At the r2SCAN+D3(BJ)-ATM level, Mg3Zn4O7 in R3m ((0001) plane strained biaxially by +1%) shows an orientationally averaged electronic relative permittivity εr,∞ of 3.634 and a directionally averaged long-wavelength refractive index of 1.906.

According to PBEsol, TaBiO5 in C2/c (remark: doubtful) has an orientationally averaged electronic relative permittivity εr,∞ of 4.345 and a directionally averaged long-wavelength refractive index of 2.085.

At the r²SCAN level, KSePS in Cc shows an orientationally averaged electronic relative permittivity εr,∞ of 4.508 and a directionally averaged long-wavelength refractive index of 2.123.

According to r2SCAN+D3(BJ)-ATM, Ca2InSbO6 in C2/m (+1.6% biaxial strain in the (100) plane, other dimensions held) has an orientationally averaged electronic relative permittivity εr,∞ of 3.938 and a directionally averaged long-wavelength refractive index of 1.984.

At the PBEsol level, ScSb2Se2S2Br in C2/m shows an orientationally averaged electronic relative permittivity εr,∞ of 11.01 and a directionally averaged long-wavelength refractive index of 3.317.

According to PBEsol, LiSrAs in P4/nmm (remark: doubtful) has an orientationally averaged electronic relative permittivity εr,∞ of 10.25, an average lattice thermal conductivity at 300 K of 5.127 W/mK, a basal-plane (⊥ c) lattice thermal conductivity at T = 300 K of 5.817 W/mK, a c-axis κ_lat at 300 K of 3.746 W/mK, a direction-averaged lattice contribution to the thermal conductivity at 300 K with every element isotopically pure of 5.287 W/mK and a directionally averaged long-wavelength refractive index of 3.202.

According to PBEsol, Cs2Pd2PtSe4 in Fmmm ((010) plane strained biaxially by -0.75%) (remark: doubtful) has an orientationally averaged electronic relative permittivity εr,∞ of 7.335 and a directionally averaged long-wavelength refractive index of 2.708.

At the r2SCAN+D4 level, AlGaSSe2 in Cc shows an orientationally averaged electronic relative permittivity εr,∞ of 4.724 and a directionally averaged long-wavelength refractive index of 2.174.

According to PBEsol, SiGeO4 in C2/c has an orientationally averaged electronic relative permittivity εr,∞ of 2.917 and a directionally averaged long-wavelength refractive index of 1.708.

According to r²SCAN, K2PtS2 in Immm has an orientationally averaged electronic relative permittivity εr,∞ of 4.967 and a directionally averaged long-wavelength refractive index of 2.229.

At the PBEsol level, MgZn2CdTe2Se2 in Pm (remark: doubtful) shows an orientationally averaged electronic relative permittivity εr,∞ of 7.684 and a directionally averaged long-wavelength refractive index of 2.772.

According to r²SCAN, ZnIn3AsTe4 in P1 (remark: doubtful) has an orientationally averaged electronic relative permittivity εr,∞ of 9.257 and a directionally averaged long-wavelength refractive index of 3.042.

At the r²SCAN level, Ba5P4 in Cmce ((001) plane strained biaxially by +3%) shows an orientationally averaged electronic relative permittivity εr,∞ of 8.019 and a directionally averaged long-wavelength refractive index of 2.832.

At the PBEsol level, MgYNO in P4/mmm (remark: doubtful) shows an orientationally averaged electronic relative permittivity εr,∞ of 6.827 and a directionally averaged long-wavelength refractive index of 2.613.

According to r²SCAN, Cs2RuO2Cl4 in I4/mmm has an orientationally averaged electronic relative permittivity εr,∞ of 2.788 and a directionally averaged long-wavelength refractive index of 1.670.

At the r²SCAN level, Ga2Te5 in I4/m shows an orientationally averaged electronic relative permittivity εr,∞ of 12.07 and a directionally averaged long-wavelength refractive index of 3.474.